a (1 1 1)-oriented alpha′-Ag₃In surface [Pm3̄m] (4.9 Å slab) was studied in LDA (VWN) (remark: doubtful), where its electronic DOS in a window of about ±0.2 eV centered on the Fermi energy equals 0.303 states/eV per atom.
Within r²SCAN, a (112̄0)-oriented rhombohedral MgO₂ surface [R3̄m] (6.3 Å slab) (remark: doubtful: it includes the strain energy of another functional's geometry) is found to have a surface energy per unit area of 1.6 J m⁻².
Within r2SCAN+D3(BJ), a nanosheet of rhombohedral HfZr₂Se₆ [R3̄] (4-layer slab) is found to have a hole effective mass (harmonic mean over directions) of 0.209 m_0.
A nanosheet of rhombohedral YInCl₂ [R3m] (2-layer slab) was studied in PBE+D3(BJ), where its cleavage energy equals 0.3 J m⁻².
Within PBE+D3(BJ), trigonal In₂SeS [P3̄m1] is found to have a bulk elastic modulus of 30 GPa.
Within DFT-LDA, a sheet of MoSTe [P-3m1] (3 layers) is found to have a cleavage energy of 0.2 J m⁻².
Within DFT-LDA, the (11-20) surface of Si2CGe [P3m1] (3.4 Å film) is found to have an electron affinity (EA) of 4.4 eV.
tetragonal Ba₂CaNBi [P4/mmm] was studied in PBE+D4, where its heat of formation equals -0.8 eV per atom.
Within DFT-LDA, a (0001)-oriented slab of In (t ≈ 14 Å, outermost In atoms replaced with Bi) is found to have a WF of 4.4 eV.
Within PBE+D3(BJ), a (1 0 0)-oriented orthorhombic In₃Al₂As₂Sb₃ surface [Imm2] (6.7 Å slab) (remark: doubtful: it includes the strain energy of another functional's geometry) is found to have a surface energy per unit area of 0.7 J m⁻².
The (110) surface of CoNi2Cu2 [I4/mmm] (5.3 Å film) was studied in GGA-PBEsol, where its surface energy per unit area equals 2.4 J m⁻².
a (1 0 0)-oriented tetragonal Ga₂PAs surface [P4̄m2] (17.7 Å slab) was studied in PBEsol+D3, where its electron affinity (EA) equals 4.1 eV.